Computed values

DFT (PBEsol) run on Pd_4/RuAl(110) (clean surface), lowest flat-lying form finished: minimum Pd–Pd distance within the cluster = 2.81 angstrom, shortest adsorbate–Al(surface) distance = 2.40 angstrom, Q_Bader of the cluster = -2.14 e, total Hirshfeld spin moment of the cluster = 0.0 Bohr magnetons, E_adh (vs. isolated cluster at its as-adsorbed geometry, positive if bound) = 12.16 eV